Computed values

Task: estimate the revTPSS result for an atomically thin sheet of SSeSn₂ (remark: doubtful: the k-points may have missed a band edge, or a crossing of bands).
Answer: conduction band minimum below the vacuum level 3.20 eV

Q: What does DFT (r2SCAN) give for an atomically thin sheet of PdSe₂?
A: The conduction band minimum below the vacuum level is 4.04 eV.

Q: What does DFT (PBE) give for an atomically thin sheet of GeSSe?
A: The conduction band minimum below the vacuum level is 5.39 eV.

Q: What does DFT (r2SCAN) give for an atomically thin sheet of InScSe₃?
A: The conduction band minimum below the vacuum level is 6.04 eV.

Task: estimate the DFT (PBEsol) result for an atomically thin sheet of Bi₃SbSe₆.
Answer: conduction band minimum below the vacuum level 5.10 eV

Task: estimate the DFT (PBE) result for an atomically thin sheet of S₂Zr.
Answer: conduction band minimum below the vacuum level 5.26 eV

Q: What does DFT (PBE) give for an atomically thin sheet of Ge₅S₃Se₃Sn (remark: doubtful: the k-points may have missed a band edge, or a crossing of bands)?
A: The conduction band minimum below the vacuum level is 3.33 eV.

Task: estimate the DFT (PBEsol) result for an atomically thin sheet of PtS₂Se₄Sn₂ (isotropic in-plane strain of +1.6%).
Answer: conduction band minimum below the vacuum level 4.76 eV

Task: estimate the LAK result for an atomically thin sheet of Al₂H₈Mg (isotropic in-plane strain of +1.5%).
Answer: conduction band minimum below the vacuum level 2.91 eV

Task: estimate the HSE06@PBE result for an atomically thin sheet of GaTe.
Answer: conduction band minimum below the vacuum level 3.48 eV

Task: estimate the hybrid DFT (HSE06) result for a sheet of SnSc2Se4 (remark: doubtful).
Answer: conduction band minimum below the vacuum level 4.69 eV

Task: estimate the HSE06@PBE result for an atomically thin sheet of Te₂W (uniaxially strained by -3% along a shortest lattice vector) (remark: doubtful: the step to a band edge, which was taken from another method's bands, may not hold here).
Answer: conduction band minimum below the vacuum level 3.16 eV

Q: What does DFT (PBEsol) give for an atomically thin sheet of OTl₂ (isotropic in-plane strain of +3%)?
A: The conduction band minimum below the vacuum level is 3.91 eV.

Task: estimate the DFT (PBEsol) result for an atomically thin sheet of AgClO₄Pb₄.
Answer: conduction band minimum below the vacuum level 2.84 eV

Task: estimate the optB88-vdW result for an atomically thin sheet of Al₂GaInSe₆ (isotropic in-plane strain of +3.6%) (remark: doubtful).
Answer: conduction band minimum below the vacuum level 5.65 eV

Task: estimate the SCAN result for a sheet of GeBi2Se4 (remark: doubtful).
Answer: conduction band minimum below the vacuum level 5.81 eV

Task: estimate the HSE06@PBE result for an atomically thin sheet of GaS₂Tl (isotropic in-plane strain of -1%) (remark: doubtful).
Answer: conduction band minimum below the vacuum level 4.88 eV

Task: estimate the revPBE result for an atomically thin sheet of GeSnTe₂ (isotropic in-plane strain of +1%) (remark: doubtful).
Answer: conduction band minimum below the vacuum level 3.26 eV

Task: estimate the HSE06@PBE result for an atomically thin sheet of Bi₂O₄Sr (isotropic in-plane strain of +1.5%).
Answer: conduction band minimum below the vacuum level 1.76 eV

Q: What does HSE06@PBE give for an atomically thin sheet of GeS (isotropic in-plane strain of +0.5%)?
A: The conduction band minimum below the vacuum level is 3.08 eV.

Task: estimate the DFT (PBE) result for an atomically thin sheet of PtSe₂.
Answer: conduction band minimum below the vacuum level 4.35 eV

Q: What does HSE06@PBE give for an atomically thin sheet of BiS₃Sb?
A: The conduction band minimum below the vacuum level is 4.69 eV.

Q: What does hybrid DFT (HSE06) give for a sheet of InScSTe2 (remark: doubtful)?
A: The conduction band minimum below the vacuum level is 4.47 eV.

Task: estimate the DFT (r2SCAN) result for a sheet of SnSiSSe3 (remark: doubtful).
Answer: conduction band minimum below the vacuum level 5.59 eV